Q: What does HSE12s+SOC give for Pd3PtGe4 (space group Pm, No. 6)?
A: The cell volume per atom is 16.0 A^3/atom.

Q: What does SCAN give for ordered CsYS1.5Te0.5 (space group P3m1, No. 156)?
A: The cell volume per atom is 31.2 A^3/atom.

Q: What does r2SCAN give for Eu2O2Se (space group P-3m1) (-1% uniaxial strain along [11-20])?
A: The cell volume per atom is 18.6 A^3/atom.

Q: What does r2SCAN give for Li5InF8 (space group I-4m2)?
A: The cell volume per atom is 9.4 A^3/atom.

Q: What does HSE06 give for NiAu4Cu2 (space group I4/mmm, No. 139)?
A: The cell volume per atom is 16.0 A^3/atom.

Task: estimate the r2SCAN result for Cu3AgIn (space group Cm, No. 8).
Answer: cell volume per atom 14.6 A^3/atom

Task: estimate the optPBE-vdW result for ZrTi4VN6 (space group P3m1, No. 156).
Answer: cell volume per atom 9.9 A^3/atom

Task: estimate the r²SCAN+rVV10 result for LaPtCuGa (space group R3m, No. 160).
Answer: cell volume per atom 20.1 A^3/atom